SiC (polytype 3C, space group F-43m, dopant Bi, C-site dopant occupancy 3.7%, concentration 1.8×10²¹ cm⁻³), non-SOC calculation, ordered array of neutral impurities, host at its undoped r2SCAN lattice constants by LAK on r2SCAN geometries (remark: not checked against measurements; the valence band edge is ill-defined) => theoretical mean energy of the Bi p level in the gap (above the valence band edge) 0.43 eV, theoretical bottom of the Bi p level in the gap (above the valence band edge) -0.72 eV, theoretical top of the Bi p level in the gap (above the valence band edge) 1.07 eV, filling of the Bi p level in the gap 100 %, share on Bi of the Bi p level in the gap 31 %